DFT results

With PBEsol ΔSCF on r2SCAN+rVV10 geometries, we obtain for a Cl atom (in CH3AlCl; bonded to Al, and to Ga of the surface) of reacted AlMe2Cl (split into CH3AlCl (on Ga and N) and CH3 (on Ga)) on bare GaN(10-10) (coverage 1.01 per nm²) (remark: its lab check passed, but had no case like this; other products may be lower) a Cl 2p3/2 BE (vs. E_vac of the adsorbate-free surface, one-point calibration to experiment) of 204.47 eV.
Calculations on a Cl atom (in Cl3Ti; bonded to Ti) of the adsorbed product of the step TiCl3* → TiCl2* + Cl* (earlier: TiCl4 dissociates at its bond to Cl) on bare m-HfO2(-111) surface (adsorbed at a surface density of 0.76 × 10¹⁴ per cm²) with PBEsol ΔSCF on r2SCAN+rVV10 geometries (remark: its lab check passed, but had no case like this; the product may have lower forms) yield a Cl 2p3/2 BE (vs. E_vac of the adsorbate-free surface, one-point calibration to experiment) of 203.99 eV.
Calculations on a Cl atom (in Cl5Si2; bonded to Si; one of 5 alike) of the adsorbed product of the step O-H* + Si2Cl6 → O-Si(SiCl3)Cl2* + HCl (SiCl3 = trichlorosilyl) on TiN(111), with a full layer of O in the places of the next N, and H on one O in three (coverage 1.08 per nm²) with RPBE ΔSCF on r2SCAN+rVV10 geometries (remark: its lab check passed, but had no case like this; an idealized termination; the product may have lower forms; the hole is probably overscreened in this small cell; a charge-transfer final state, so the main line may lie higher) yield a BE(Cl 2p3/2) relative to the Fermi edge with single-line experimental calibration of 200.49 eV.